{"compound": "Ga₂AlAs₂P", "space_group": "Cm, no. 8", "method": "PET-OMAD-S+D3(BJ) (machine-learned potential)", "formation enthalpy [eV/atom]": -0.3}